We ran DD-PBE0 on HSE06 geometries on a calcium dopant on a gallium site in β-gallia (space group No. 12) (charge 0, spin 1/2, on the Ga site with 6 O at a mean 2.00 Å, about C1 symmetry, nucleus: Ga with 6 O at 1.93 to 2.08 Å, 3.51 Å from the atom with the most spin) (remark: the isotropic part lacks core polarization) and found that its isotropic ⁶⁹Ga hyperfine coupling a is -6.52 MHz and its axial ⁶⁹Ga hyperfine coupling b (A∥ = a + 2b) is 0.42 MHz.

When a pair made of a calcium dopant on a gallium site and a zinc dopant on a gallium site in GaN (gallium(III) nitride) (charge -1, spin 1/2, about Cs symmetry, nucleus: Ga with 4 N at 1.92 to 1.94 Å, 1.92 Å from the atom with the most spin, mean of 2 alike) is calculated with HSE06 (remark: the isotropic part lacks core polarization), the isotropic ⁶⁹Ga hyperfine coupling a is -97.4 MHz and the axial ⁶⁹Ga hyperfine coupling b (A∥ = a + 2b) is 1.01 MHz.